Calculated properties

compound  space group  system  method  volume per atom [Å3/atom]
UAgP2  I4/mmm  -  PBEsol  17
triclinic Ag₂BiGaSe₄  P1  chemically ordered, Cm  PBEsol  22
rhombohedral Pb₄SnSe₂Te₃  R-3m  +2.25% isotropic strain within the (0001) plane  PBEsol  31
trigonal TaMo₃Se₇Te  P3m1  -  r2SCAN+D3(BJ)  21
trigonal AuPbBi  P3m1  +2% isotropic strain within the (0001) plane  MS0  29
rocksaline MgWN₂  -  -  AM05  10
trigonal CoAu₂In₂  P-3m1  -  PET-OMat-S (machine-learned potential)  20
rhombohedral La₂CoAg  R3m  -  PBEsol  26
FeAlPb  I4mm  -  SCAN  19
monoclinic Co₄Ni₃Cu  P2/m  -  EAM (force field)  11
orthorhombic Mg₃ZnSeS₂Te  Pmm2  Pmm2 ordered phase, 29% dissimilar pairs  r2SCAN  25
orthorhombic LaPtGa₂  Cmmm  -  rMS-RPBEl  21